DFT results

Within r2SCAN+rVV10, rhombohedral Au₂Ba₃Mg₂Te₂ (space group R3̄m) is found to have a volume of 34 Å³/atom.
monoclinic Be₂O₃Rb₂ (space group P2₁/c) was studied in r2SCAN+rVV10, where its volume equals 17 Å³/atom.
orthorhombic B₂NbSc (space group Amm2) was studied in r²SCAN, where its volume equals 12 Å³/atom.
Within HSE06, sulvanite-type Cu3TaSe4 (space group P-43m) is found to have a volume of 24 Å³/atom.
Within r²SCAN, monoclinic O₄Rb₂TiZn (space group Cc) is found to have a volume of 17 Å³/atom.
hexagonal Ca₂CuZn (space group P6₃/mmc) was studied in r2SCAN+rVV10, where its volume equals 27 Å³/atom.
Within r2SCAN+rVV10, monoclinic O₅SeSn (space group C2/c) is found to have a volume of 14 Å³/atom.
Within r2SCAN+rVV10, PbZrCl2 (space group P-3m1) is found to have a volume of 25 Å³/atom.